First-principles data

When marcasite-type nickel diarsenide is calculated with r2SCAN, the highest phonon energy ħω_max is 36 meV.
When Ca3Ni3Si2 [Pnma, orthorhombic] is calculated with PBEsol, the highest phonon energy ħω_max is 52 meV.
We ran r2SCAN on B2Ir3Y [P6/mmm, hexagonal] and found that its highest phonon energy ħω_max is 90 meV.
We ran r2SCAN on Ca2Ni2Rh [Immm, orthorhombic] and found that its highest phonon energy ħω_max is 31 meV.
When GeHf [Fm-3m, cubic] is calculated with r2SCAN, the highest phonon energy ħω_max is 29 meV.
When conduction-band electrons in hexagonal gallium telluride is calculated with PBEsol on HSE06 bands with spin–orbit coupling, the highest phonon energy ħω_max is 35 meV.
When Ca3Pd2 [R-3, rhombohedral] is calculated with r2SCAN, the highest phonon energy ħω_max is 27 meV.
We ran r2SCAN on AlCa2Rh2 [Immm, orthorhombic] and found that its highest phonon energy ħω_max is 46 meV.
We ran r2SCAN on Y2RuPd [P4/mmm] and found that its highest phonon energy ħω_max is 27 meV.
We ran PBEsol with spin–orbit coupling on AuGaHf [P-6m2, hexagonal] and found that its highest phonon energy ħω_max is 30 meV.
We ran PBEsol with spin–orbit coupling on WCoP2 [P63/mmc] and found that its highest phonon energy ħω_max is 55 meV.
When RuSn2 [I4/mcm, tetragonal] is calculated with PBEsol with spin–orbit coupling, the highest phonon energy ħω_max is 29 meV.
When NiAs-type titanium monosulfide is calculated with r2SCAN, the highest phonon energy ħω_max is 47 meV.
We ran PBEsol with spin–orbit coupling on InIr2Sc [P4/mmm, tetragonal] and found that its highest phonon energy ħω_max is 36 meV.
When GaTi4N3 [P63/mmc] is calculated with r2SCAN, the highest phonon energy ħω_max is 77 meV.
When Au3GeSr [P4/nmm, tetragonal] is calculated with r2SCAN, the highest phonon energy ħω_max is 28 meV.